First-principles data

Calculations on the neutral Hᵢ defect in Ba₂TiTaO₆ [#123] (30-atom cell, from the pure elements) with PBEsol yield a formation energy E_f of 1.69 eV.